Simulation summary

| formula | space group | theory | formation energy [eV per atom] |
|---|---|---|---|
| monoclinic Ag3Bi2 | C2/m, monoclinic | DFT (r2SCAN) | 0.16 |
| orthorhombic Co5Ge | Cmmm, orthorhombic | DFT (LDA) | -0.09 |
| rhombohedral NbSi4C5 | R3m, rhombohedral | DFT (r2SCAN) | -0.16 |
| monoclinic C4H4Br2HgN2 | C2/c, monoclinic | HSE06+D3(BJ) | -0.10 |